Computed values

Formula & Symmetry & Functional & Result \\
\hline
Br$_{2}$CdCl$_{2}$Cs$_{2}$ & #139 & r2SCAN-L & enthalpy of formation -1.80 eV per atom \\
Na$_{2}$LiAgBe$_{4}$Sb$_{4}$ & C2/m & AK13 & calculated E$_{gap}$ 0.87 eV \\